* single Mo atom adsorbed on Al(111) at a biaxial strain of −3%: r2SCAN+rVV10 (remark: functionals disagree on its spin) distance to the nearest Al atom (at the easiest hop's saddle) 2.41 Å, height above the clean surface's outermost atom (at the easiest hop's saddle) 1.75 Å, magnitude of its Hirshfeld spin moment (at the easiest hop's saddle) 2.44 μB